DFT results

a-Ga-Zn-O (cation ratio Ga:Zn = 1:2), Zn atom (bonded to 4 O; 3.29 Å from the defect) at an O vacancy (charge 0; the missing O was bonded to 4 Zn; nearest metals Zn at 1.5 Å, Zn at 1.6 Å, Zn at 1.9 Å, Zn at 2.2 Å and Zn at 3.1 Å) | r²SCAN (remark: not checked against measurements; a learned potential made the glass; with the core hole its sign may differ) | initial-state Zn 1s binding-energy shift (relative to its element's mean in the defect-free film): -0.07 eV | initial-state Zn 1s binding-energy shift (relative to the same atom without the defect): 0.08 eV
amorphous In-Zn oxide (In:Zn = 1:5), Zn atom (bonded to 4 O; 2.66 Å from the defect) at an O vacancy holding one H (charge -1; as H on metal; the missing O was bonded to 2 In and 2 Zn; nearest metals Zn at 1.8 Å, In at 2.3 Å, In at 2.4 Å, Zn at 2.7 Å and Zn at 3.6 Å) | r²SCAN (remark: not checked against measurements; a learned potential made the glass; it may ionize in a larger cell; metals trap two of the electrons, and in HSE06 such forms are almost never as stable as charge +1; without the cell's charged background, about 0.2 eV higher per unit of positive charge; with the core hole its sign may differ) | initial-state Zn 1s binding-energy shift (relative to its element's mean in the defect-free film): -0.07 eV | initial-state Zn 1s binding-energy shift (relative to the same atom without the defect): -0.06 eV